DFT results

According to PBEsol, CsTlCaSi4O10 (P-1, #2) has a bulk modulus of 56 GPa. According to r²SCAN, Ho2ReB6 (Pbam, #55) has a shear modulus μ of 198 GPa and a Young's modulus of elasticity of 456 GPa. According to r²SCAN+rVV10, Ga3PSe3 (Cmc21, #36) has an E_f of -0.62 eV/atom. According to r²SCAN, HfTaAl2 (I4/mmm, #139) has a bulk modulus of 142 GPa.